DFT results

Within r2SCAN, Zn at the Σ17 (410)[001] symmetric tilt grain boundary in fcc Cu (1.26 solute atoms per nm²) (remark: this method missed its lab check) is found to have a minimum segregation energy over all sites, relative to the most stable bulk Cu site (negative if bound) of -0.19 eV.